crystal & case & theory & remark & quadrupole coupling C_Q of ¹⁷O [MHz] \\
\hline
amorphous InGaZnO4 of low density (4.75 g/cm³) & O atom (bonded to 1 In and 3 Zn; 2.96 Å from the defect) at interstitial H (charge -1; as a hydroxyl; nearest metals Zn at 2.4 Å, In at 2.5 Å, Zn at 2.5 Å, Zn at 2.9 Å and Ga at 3.1 Å) & LAK on r²SCAN geometries & such values missed their lab check; a learned potential made the glass; metals trap two of the electrons, and in HSE06 such forms are almost never as stable as charge +1 & -1.41 \\